Calculated properties

Formula & Space group & System & Theory & Remark & Result \\
\hline
gaseous Li(Me-amd) & - & name: (N,N'-dimethylacetamidinato)lithium & ωB97X-D3(BJ) & - & Li-N distance (center to ligand) 1.875 Å; N-Li-N angle 74 degrees \\
amorphous SiO$_{2}$ with 4.1 OH/nm² & - & reaction Si(OH)(OtBu)3 → C12H27O4Si* + H* (by O-H scission, opening one of the surface's Si-O bonds; Si(OH)(OtBu)3 = tris(tert-butoxy)(hydroxy)silane), 1.45 nm² cell & r2SCAN+rVV10 & this method missed its lab check on barriers; one patch of a glass that a learned potential made; the slab has a lower form & activation barrier (from the adsorbed state) 1.27 eV; transition-state energy (relative to the separated reactants) -0.26 eV \\
gas-phase ion-pair formation e⁻ + Nb(NtBu)(OH)2 → Nb(NtBu)(OH)⁺ + OH⁻ + e⁻ & - & - & r2SCAN-D4//ωB97X-D3(BJ) & not checked against measurements & thermochemical threshold energy at 0 K 9.88 eV \\
β-Si$_{3}$N$_{4}$(0001) surface terminated with 6.0 NH$_{2}$ and 6.0 NH per nm² & - & band of the scissor of NH2 bonded to Si (2 modes per cell) at the reacting site before the step N-H* + SiMe3Cl → N-SiMe3* + HCl, 1.5 nm² cell & PBEsol & not checked against measurements; rough, from few k-points & infrared intensity (per cell, summed over both in-plane directions) 24 km/mol \\
gallium arsenide (GaAs) & - & vacant As site, charge +2, spin 1/2, about C3v symmetry, nucleus: Ga with 4 As at 2.45 to 2.49 Å, 3.84 Å from the atom with the most spin, mean of 6 alike & r2SCAN on HSE06 geometries & this charge is never the stable one; the isotropic part lacks core polarization; in a test radical the isotropic part was over 25% off the all-electron value & isotropic ⁶⁹Ga hyperfine coupling a 31.7 MHz; axial ⁶⁹Ga hyperfine coupling b (A∥ = a + 2b) 1.73 MHz \\
copper (Cu) & Fm$\bar{3}$m & beryllium on the copper sublattice at the γ$_{us}$ configuration for (111) slip by 1/6[11$\bar{2}$] & RPBE on r2SCAN geometries & not checked against measurements & segregation energy (on the site nearest the fault plane, negative if bound) -0.013 eV \\
adsorbed H$_{2}$S on Ge(111):H with every surface Ge site bearing one H & - & coverage 0.80 per nm², intact & r2SCAN+rVV10 & not checked against measurements & adsorption energy (negative if bound) -0.12 eV \\
pseudomorphic Cu/V(110) & - & - & r2SCAN+rVV10 & - & lower principal misfit strain (positive if stretched) (against its own fcc (111)) -3.5 %; higher principal misfit strain (positive if stretched) (against its own fcc (111)) 18.2 %; biaxial misfit strain (positive if stretched) (against bcc (110) at the same volume per atom) 5.3 % \\